Computed values

Compound, Case, Method, Remark, Quadrupole coupling C_Q of ¹⁷O [MHz]
amorphous In-Ga mixed oxide with a molar In-to-Ga ratio of 2:1, "O atom (bonded to 3 In and 1 Ga at 1.84 to 2.34 Å), pristine, quenched model 5", HSE06 on r²SCAN geometries, such values missed their lab check; a learned potential made the glass, 2.52
amorphous Ga-Zn mixed oxide with a molar Ga-to-Zn ratio of 2:1, "O atom (bonded to 2 Ga and 1 Zn; 2.80 Å from the defect) at an O vacancy (charge +2; the missing O was bonded to 2 Ga and 1 Zn; nearest metals Ga at 1.8 Å, Zn at 2.3 Å, Ga at 2.4 Å, Ga at 3.1 Å and Ga at 3.1 Å)", LAK on r²SCAN geometries, such values missed their lab check; a learned potential made the glass, 5.94
amorphous In-Zn mixed oxide with a molar In-to-Zn ratio of 1:3, "O atom (bonded to 4 Zn; 3.79 Å from the defect) at an O vacancy holding one H (charge +1; as H on metal; the missing O was bonded to 4 Zn; nearest metals Zn at 1.9 Å, Zn at 2.0 Å, Zn at 2.0 Å, Zn at 3.0 Å and Zn at 3.5 Å)", HSE06 on r²SCAN geometries, such values missed their lab check; a learned potential made the glass, 1.62
amorphous In-Zn mixed oxide with a molar In-to-Zn ratio of 1:1, "O atom (bonded to 4 In; 3.28 Å from the defect) at interstitial H (charge -1; as a hydroxyl; nearest metals In at 2.6 Å, In at 2.7 Å, In at 3.2 Å, In at 3.2 Å and In at 3.4 Å)", LAK on r²SCAN geometries, "such values missed their lab check; a learned potential made the glass; it may ionize in a larger cell; metals trap two of the electrons, and in HSE06 such forms are almost never as stable as charge +1", -2.05